Simulation summary

Formula, Symmetry, System, Theory, Result, observed
ordered Si0.5Sn0.5, R3m, -, PBE, cell parameter a 4.270 Å; unit-cell edge length c 42.38 Å, -
ordered AlP0.6As0.4, Imm2, -, PBE, cell parameter a 3.958 Å; cell length b 19.78 Å; unit-cell edge length c 5.592 Å; crystallographic density D_x 2.865 g cm⁻³; average nearest-neighbor distance 2.404 Å; shortest interatomic distance 2.387 Å, -
epsilon-gallium telluride, P-6m2, "Zn_Ga (site 1 of 2), 1 out of 16", PBE+D3(BJ), cell parameter a 4.095 Å; unit-cell edge length c 16.20 Å; mean distance between the dopant and its 4 nearest neighbours 2.574 Å; per-atom volume change ΔV/V_0 -1.254 %, -
GeSi2O6, C2, "Al substituting for Ge, 1 in 4", PBE, cell parameter a 8.900 Å; cell length b 5.020 Å; unit-cell edge length c 5.589 Å; mean distance between the dopant and its 4 nearest neighbours 1.752 Å; per-atom volume change ΔV/V_0 1.634 %, -
silver bismuth sulfide, R-3m, -, PBEsol, cell parameter a 3.989 Å; unit-cell edge length c 18.48 Å, "a = 4.07, c = 19.06 Å (β, matildite)"
lutetium niobate, I41/amd, -, PBEsol, cell parameter a 7.136 Å; unit-cell edge length c 6.560 Å; crystallographic density D_x 6.599 g cm⁻³; average nearest-neighbor distance 1.903 Å; shortest interatomic distance 1.840 Å, -
Pt5Ga3, Cmmm, "Si_Ga (next to 2 Ga and 10 Pt), 1 out of 12", r2SCAN, cell parameter a 7.560 Å; cell length b 7.998 Å; unit-cell edge length c 3.968 Å; mean distance between the dopant and its 12 nearest neighbours 2.766 Å; per-atom volume change ΔV/V_0 0.632 %, -
Mg5ZnSe6, P4/mmm, -, PBEsol, cell parameter a 3.835 Å; unit-cell edge length c 16.25 Å, -
ScPb2NbO6, Amm2, "N_O (next to 2 Sc), doped with 16.7% nitrogen", PBEsol, cell parameter a 8.014 Å; cell length b 5.822 Å; unit-cell edge length c 5.975 Å; mean distance between the dopant and its 2 nearest neighbours 2.137 Å; per-atom volume change ΔV/V_0 1.534 %, -
ordered In0.2Al0.8P0.6As0.4, Imm2, -, PBEsol, cell parameter a 3.979 Å; cell length b 3.989 Å; unit-cell edge length c 28.14 Å; crystallographic density D_x 3.461 g cm⁻³; average nearest-neighbor distance 2.414 Å; shortest interatomic distance 2.381 Å, -
δ′-NbN, P63/mmc, -, PBEsol, cell parameter a 2.957 Å; unit-cell edge length c 5.506 Å; crystallographic density D_x 8.515 g cm⁻³; average nearest-neighbor distance 2.193 Å; shortest interatomic distance 2.193 Å, "a = 2.965, c = 5.535 Å (δ', hexagonal); NbN (hexagonal): density 8.43 g/cm³"
ZrRuP, Pnma, "As substituting for P, 25% As", r2SCAN, cell parameter a 6.482 Å; cell length b 3.912 Å; unit-cell edge length c 7.371 Å; mean distance between the dopant and its 9 nearest neighbours 2.671 Å; per-atom volume change ΔV/V_0 2.047 %, -
TiMo3CN3, P3m1, "B_N (site 2 of 6), doped with 16.7% boron", r2SCAN, cell parameter a 2.878 Å; unit-cell edge length c 23.08 Å; mean distance between the dopant and its 6 nearest neighbours 2.343 Å; per-atom volume change ΔV/V_0 2.598 %, -
ordered In0.4Ga0.6As0.8Sb0.2, Cm, -, r2SCAN, cell parameter a 13.90 Å; cell length b 4.198 Å; unit-cell edge length c 10.28 Å; crystallographic density D_x 5.466 g cm⁻³; average nearest-neighbor distance 2.507 Å; β (conventional cell) 119.3 °, -
TiPdSi2, P21/m, -, PBEsol, cell parameter a 4.880 Å; cell length b 3.521 Å; unit-cell edge length c 6.872 Å; crystallographic density D_x 5.929 g cm⁻³; average nearest-neighbor distance 2.423 Å; β (conventional cell) 93.45 °, -
ordered Ge1.5Si1.5N4, Pm, "O_N (site 8 of 8), doped with 12.5% oxygen", PBEsol, cell parameter a 8.098 Å; cell length b 3.018 Å; unit-cell edge length c 7.825 Å; mean distance between the dopant and its 3 nearest neighbours 1.905 Å; per-atom volume change ΔV/V_0 1.359 %, -